bare RuAl(110), surface Ru atom (bonded to 6 Al and 4 Ru, and to C and Al of the adsorbate; 0.2 Å above the adsorbate-free surface's top heavy atom) beside reacted AlHMe2 (split into C2H6Al (on Ru) and H (on Ru)), coverage 1.00 per nm²
functional: PBEsol ΔSCF on r2SCAN+rVV10 geometries
remark: its lab check passed, but had no case like this; other products may be lower
core-level Ru 3d5/2 binding-energy shift (relative to the substrate's own line): 0.24 eV